First-principles data

1T-HfSe2 (P-3m1), +4.5% shear strain between [1-100] and [0001] by r²SCAN+D3(BJ) → lowest zone-centre optic mode frequency (negative when imaginary) 103.4 cm-1